At the DFT (r2SCAN) level, Sc2PtGa3 in P3m1 shows a formation energy of -0.88 eV per atom. According to DFT (r2SCAN), Sc4Fe3Al16 in P4/mmm has a field gradient Vzz (Sc) of 1.06 ×10²¹ V/m², a field gradient's asymmetry (Sc) of 0.46, a quadrupole coupling size (Sc) of 5.63 MHz and a highest NQR line (Sc) of 1.18 MHz. At the r²SCAN+rVV10 level, monoclinic LiBaTaS₄ in No. 11 shows an electron mass (along b) of 0.70 m_e, an electron mass (at 3° from c) of 1.2 m_e and an electron mass (at 3° from the normal to the bc plane) of 4.3 m_e. According to DFT (r2SCAN), SrAuZn2Sn in I4mm has a nearest neighbours (Au–Zn) of 2.61 Å, a nearest neighbours (Zn–Sn) of 2.72 Å and a nearest neighbours (Sr–Au) of 3.46 Å. According to r²SCAN+U+rVV10, monoclinic Fe₂PdI₈ in No. 12 has an electron density of states mass of 5.0 m_e, an effective density of conduction states at 300 K of 2.8e+20 per cm³, a distance to the next conduction band of its spin of 0.08 eV, a hole mass of 3.3 m_e, a hole density of states mass of 8.1 m_e and an effective density of valence states at 300 K of 5.8e+20 per cm³. According to r²SCAN+rVV10, trigonal Cs₃Pb₂MgBr₉ in No. 164 has a distance to the next valence band of 0.43 eV. At the DFT (r2SCAN) level, monoclinic ordered NiGe₀.₂₅Si₀.₇₅ in No. 6 shows a reflectance (450 nm) of 48 %, a reflectance (550 nm) of 53 %, a reflectance (633 nm) of 51 % and a reflectance (650 nm) of 50 %. At the hybrid DFT (HSE06) level, MgOsF6 in R-3 shows a calculated least direct gap of 2.28 eV. At the r²SCAN+rVV10 level, Na2TlSbCl6 in R3 shows a shear modulus of 5.3 GPa, a Young's modulus of 14.6 GPa, a Poisson ratio of 0.38, a density of 3.49 g/cm³, a hydrostatic bulk modulus of 20.2 GPa and a universal anisotropy index of 1.0. According to DFT (r2SCAN), monoclinic CaLaPdGe₂ in No. 12 has a field gradient Vzz (Ca) of 0.29 ×10²¹ V/m², a field gradient's asymmetry (Ca) of 0.75, a quadrupole coupling size (Ca) of 0.286 MHz, a highest NQR line (Ca) of 0.058 MHz, a field gradient Vzz (La) of -3.90 ×10²¹ V/m² and a field gradient's asymmetry (La) of 0.57. According to DFT (r2SCAN), tetragonal FeNi₈ in No. 139 has a volume of 10.6 Å³ per atom. At the DFT (r2SCAN) level, orthorhombic VW₂Al in No. 40 shows a mean Bader charge (V) of 0.75 e, a mean Bader charge (W) of -1.05 e and a mean Bader charge (Al) of 1.36 e. At the DFT (r2SCAN) level, hexagonal LaNi₃Ga₂ in No. 191 shows a permittivity at 633 nm (ε1) of -3.5 and a permittivity at 633 nm (ε2) of 12. At the r²SCAN+rVV10 level, Ca2AuBi in P4/mmm shows an electrons per atom (filled shells, Au 5d) of 9.8, a band centre from the Fermi level (filled shells, Au 5d) of -4.63 eV, an electrons per atom (filled shells, Bi 6s) of 1.9, a band centre from the Fermi level (filled shells, Bi 6s) of -11.05 eV, an electrons per atom (filled shells, Bi 6p) of 4.3 and a band centre from the Fermi level (filled shells, Bi 6p) of -2.52 eV. At the r²SCAN + SOC level, monoclinic C₁₃H₁₃ClN₂O₂ in No. 4 shows a r2SCAN gap with the coupling of 3.23 eV. At the DFT (r2SCAN) level, NaLi2Rh3O6 in C2/m shows an electrons per atom (filled shells, Rh 4d) of 7.4, a band centre from the valence band top (filled shells, Rh 4d) of -2.42 eV, an electrons per atom (filled shells, O 2p) of 5.0 and a band centre from the valence band top (filled shells, O 2p) of -4.51 eV. According to DFT (r2SCAN), hexagonal Sr₃AgAl₃Ge₂ in No. 189 has an interband ε2 (0.5 eV) of 10, an interband ε2 (0.75 eV) of 15, an interband ε2 (1 eV) of 36, an interband ε2 (1.25 eV) of 37, an interband ε2 (1.5 eV) of 25 and an interband ε2 (2 eV) of 29. According to DFT (r2SCAN), VCo2Ni in R-3m has a states at the Fermi level per eV per atom of its element (V 3d) of 0.42, a states at the Fermi level per eV per atom of its element (Co 3d) of 0.56 and a states at the Fermi level per eV per atom of its element (Ni 3d) of 0.63. At the r²SCAN+rVV10 level, C10H24N2O4 in C2/m shows an electrons per atom (filled shells, C 2p) of 2.8, a band centre from the valence band top (filled shells, C 2p) of -4.57 eV, an electrons per atom (filled shells, H 1s) of 0.6, a band centre from the valence band top (filled shells, H 1s) of -5.03 eV, an electrons per atom (filled shells, O 2p) of 4.7 and a band centre from the valence band top (filled shells, O 2p) of -2.85 eV. According to DFT (r2SCAN), tetragonal Sc₆AgGa₂ in No. 136 has a largest spin moment within a sphere of 0.24 μB and a best other order less best altermagnet of -5.1 meV per magnetic atom. At the DFT (r2SCAN) level, orthorhombic Ca₃Pt₂Ga₂ in No. 57 shows a shear modulus of 32.3 GPa, a Young's modulus of 83.7 GPa, a Poisson ratio of 0.29, a density of 6.90 g/cm³, a hydrostatic bulk modulus of 67.5 GPa and a universal anisotropy index of 0.26. According to DFT (r2SCAN), tetragonal MgPd₅Se in No. 123 has a colour CIELAB (L*) of 82, a colour CIELAB (a*) of 3, a colour CIELAB (b*) of 5 and a colour CIELAB (C*) of 6. At the DFT (r2SCAN) level, tetragonal Dy₉Sb₅O₅ in No. 85 shows a nearest neighbours (Dy–O) of 2.18 Å and a nearest neighbours (Dy–Sb) of 3.08 Å. At the r²SCAN+rVV10 level, trigonal ordered HgSe₀.₂S₀.₈ in No. 156 shows a states at the Fermi level of 0.009 per eV per atom. At the DFT (r2SCAN) level, CoPd6Zn in P4/mmm shows an absorption of a small sphere in water (400 to 700 nm) of 15 μm²/μm³ and an absorption of a small sphere in water (700 to 1350 nm) of 3.5 μm²/μm³. According to DFT (r2SCAN), Ir-193 Mossbauer data on rhombohedral Ba₆IrPtAu₂ in No. 146 has an isomer shift against Ir metal (Ir) of 2.97 mm/s. At the DFT (r2SCAN) level, monoclinic SmCuS₂ in No. 14 shows a mean Bader charge (Sm) of 1.93 e, a mean Bader charge (Cu) of 0.45 e and a mean Bader charge (S) of -1.19 e. At the DFT (r2SCAN) level, trigonal SrTi(AsO₄)₂ in No. 147 shows a mean Bader charge (Sr) of 1.71 e, a mean Bader charge (Ti) of 2.44 e, a mean Bader charge (As) of 2.85 e and a mean Bader charge (O) of -1.23 e. According to DFT (r2SCAN), hexagonal La₃CrIn₃Ge₂ in No. 189 has a states at the Fermi level of 0.33 per eV per atom. According to r²SCAN+rVV10, C19H14Cl2O3 in P21 has a nearest neighbours (C–H) of 1.08 Å, a nearest neighbours (C–O) of 1.21 Å, a nearest neighbours (C–C) of 1.33 Å and a nearest neighbours (C–Cl) of 1.73 Å. At the GW (G₀W₀@r²SCAN) level, Dion–Jacobson layered perovskite CsLaNb₂O₇ shows a calculated band gap of 3.41 eV. At the DFT (r2SCAN) level, Gd2CuGa3 in P3m1 shows a plasma frequency of 1.81 eV, a rms Fermi velocity of 3.99 ×10⁵ m/s, a resistivity times mean free path of 64.6 ×10⁻¹⁶ Ω m², a lowest plasma frequency of 1.09 eV, a highest plasma frequency of 2.08 eV and a resistivity times mean free path along best axis of 50.9 ×10⁻¹⁶ Ω m².